Computed values

When an O atom (bonded to 1 In and 3 Zn; 2.89 Å from the defect) at interstitial H (charge -1; as a hydroxyl; nearest metals Zn at 2.4 Å, Zn at 2.4 Å, Zn at 2.5 Å, Zn at 2.5 Å and Ga at 2.6 Å) in low-density a-InGaZnO₄ (ρ = 4.75 g/cm³) is calculated with HSE06 on r2SCAN geometries (remark: such values missed their lab check; a learned potential made the glass; it may ionize in a larger cell; metals trap two of the electrons, and in HSE06 such forms are almost never as stable as charge +1), the ¹⁷O C_Q is 0.97 MHz.